First-principles data

Within HSE06@PBE, Zn3HgS2Se2 in Pmm2, No. 25 (on the lattice of Cd3HgS2Se2) is found to have a theoretical minimum vertical band gap of 0.957 eV.

Within LAK, In4TeSeS2 in P3m1, No. 156 is found to have a conduction-band effective mass of 0.14 m0.

Pb3Se2Te in C2/m, No. 12 (Immm order) was studied in GFN1-xTB (tight binding), where its V/N equals 27.3 Å^3/atom.

Within DFT-LDA, TaTi2ReS8 in P2/m, No. 10 (remark: doubtful: it includes the strain energy of another functional's geometry) is found to have a formation energy per atom of -1.14 eV per atom.